First-principles data

When an O atom (bonded to 4 Zn; 3.59 Å from the defect) at interstitial H (charge +1; as a hydroxyl; nearest metals Zn at 2.4 Å, Zn at 2.6 Å, Zn at 2.6 Å, Zn at 2.8 Å and Zn at 2.9 Å) in amorphous InZnO_x (In/Zn = 1/5) is calculated with HSE06 on r²SCAN geometries (remark: such values missed their lab check; a learned potential made the glass; includes a lasting rearrangement of the glass), the ¹⁷O C_Q is -2.11 MHz.
When Re on Al's site in wurtzite AlN in P63mc (charge +3, spin 1/2, about Cs symmetry, nucleus: Al with 4 N at 1.85 to 2.01 Å, 3.22 Å from the atom with the most spin, mean of 2 alike) is calculated with PBEsol on HSE06 geometries, the e²qQ/h of ²⁷Al is 11.5 MHz and the integrated spin magnetization in the atom's Voronoi volume is 0.006 electrons.